Calculated properties

At the SevenNet-0 (machine-learned potential) level, ScSnTe in P4/nmm (-1% biaxial strain in the (001) plane) (remark: without LO-TO splitting) shows a highest Γ-point phonon frequency of 194 cm⁻¹. At the vdW-DF2 level, monoclinic Au2AsPO8 in C2, No. 5 (remark: doubtful: it relaxed to a cell whose proportions differ from the given one's by over 8%) shows an E_form of -1.12 eV/atom. According to BLYP, monoclinic In3SiCN3 in Pm, No. 6 has an electron effective mass of 0.14 m₀. At the r²SCAN level, orthorhombic Cu2NiAl in Pmm2, No. 25 shows a volume per atom of 11.7 Å³/atom. According to LDA, CaAuP in P63/mmc has a calculated VBM–CBM gap of 0.00 eV. At the PBEsol level, tetragonal B2NP in P-4m2, No. 115 (+3% (110) biaxial strain) shows a calculated VBM–CBM gap of 0.61 eV. At the PET-OMAD-S (machine-learned potential) level, trigonal Zn5HgSe2Te4 in P3m1, No. 156 shows a K_0 of 50 GPa. According to PBEsol, CaGa2 in P63/mmc has an electrical resistivity at 300 K of 24.7 μΩ-cm.